First-principles data

amorphous SiO$_2$ film surface with an areal OH density of 4.1/nm², reaction O-H* + Mo(NtBu)2(NMe2)2 → O-Mo(NtBu)2(NMe2)* + HNMe2 (Mo(NtBu)2(NMe2)2 = bis(tert-butylimido)bis(dimethylamido)molybdenum), 1.45 nm² surface unit cell | r²SCAN+rVV10 (remark: one patch of a glass that a learned potential made; the slab has a lower form) | d_Mo-O (new bond, product state): 1.96 Å
hydroxylated bixbyite In2O3(111), with 3.4 bridging OH per nm², reaction O-H* + MoO2Cl2 → O-MoO2Cl* + HCl (first ligand exchange), 1.78 nm² cell | r²SCAN+rVV10 | r(Mo-O), bond formed, in the product geometry: 1.76 Å
Cu2O(100) with 5.6 bridging OH per nm² (a model of copper's native oxide), reaction O-H* + MoO2Br2 → O-MoO2Br* + HBr, 1.43 nm² cell | r²SCAN+rVV10 | d_Mo-O (new bond, product state): 1.85 Å
hydroxylated monoclinic HfO$_2$($\bar{1}$11) with 2.3 terminal and 2.3 bridging OH/nm², reaction O-H* + MoO2Cl2 → O-MoO2Cl* + HCl (first ligand exchange), surface cell area 1.31 nm² | r²SCAN+rVV10 | r(Mo-O), bond formed, in the product geometry: 1.78 Å
amorphous Ta$_2$O$_5$ film surface with an areal OH density of 4.7/nm², reaction O-H* + Mo(NtBu)2(NMe2)2 → O-Mo(NtBu)2(NMe2)* + HNMe2 (Mo(NtBu)2(NMe2)2 = bis(tert-butylimido)bis(dimethylamido)molybdenum), 1.27 nm² surface unit cell | r²SCAN+rVV10 (remark: one patch of a glass that a learned potential made; the slab has a lower form) | d_Mo-O (new bond, product state): 1.95 Å
Si0.5Ge0.5(100), with OH on each dimer's Si and H on its Ge, on alternate sides of the row, reaction O-H* + MoO2Cl2 → O-MoO2Cl* + HCl (first ligand exchange), 1.22 nm² cell | r²SCAN+rVV10 (remark: one random arrangement of the alloy) | r(Mo-O), bond formed, in the product geometry: 1.83 Å
TiN(111) terminated by a full O overlayer where the next N plane would sit, with one H per three O, reaction O-H* + MoOF4 → O-MoOF3* + HF, 0.93 nm² surface unit cell | r²SCAN+rVV10 | d_Mo-O (new bond, product state): 2.12 Å
OH-covered a-InGaZnO$_4$ with 6.9 OH nm⁻², reaction O-H* + MoO2Cl2 → O-MoO2Cl* + HCl (first ligand exchange), surface cell area 1.16 nm² | r²SCAN+rVV10 (remark: one patch of a glass that a learned potential made) | r(Mo-O), bond formed, in the product geometry: 1.83 Å
amorphous TiO$_2$ film surface with an areal OH density of 4.1/nm², reaction O-H* + MoO2(acac)2 → O-MoO2(acac)* + Hacac (MoO2(acac)2 = bis(acetylacetonato)dioxomolybdenum), 1.46 nm² surface unit cell | r²SCAN+rVV10 (remark: one patch of a glass that a learned potential made) | d_Mo-O (new bond, product state): 1.81 Å
amorphous MoO3 with 4.1 OH per nm² (a model of molybdenum's native oxide), reaction OH* + AcOH → OAc* + H2O (AcOH = acetic acid), 1.46 nm² cell | r²SCAN+rVV10 (remark: one patch of a glass that a learned potential made) | d_Mo-O (new bond, product state): 2.06 Å
hydroxylated α-Al2O3(0001), with 15.3 bridging OH per nm², reaction O-H* + O-MoF5* → (O)2MoF4* + HF (later ligand exchange; following O-H* + MoF6 → O-MoF5* + HF; the grafted Mo is bonded to one O of the surface), 1.37 nm² cell | r²SCAN+rVV10 | r(Mo-O), bond formed, in the product geometry: 1.80 Å
β-Si$_3$N$_4$(0001) with mixed OH/NH termination (6.0 and 6.0 groups per nm², respectively), reaction O-H* + Mo(NtBu)2(NMe2)2 → O-Mo(NtBu)2(NMe2)* + HNMe2 (Mo(NtBu)2(NMe2)2 = bis(tert-butylimido)bis(dimethylamido)molybdenum), 1.50 nm² surface unit cell | r²SCAN+rVV10 (remark: the slab has a lower form) | d_Mo-O (new bond, product state): 1.93 Å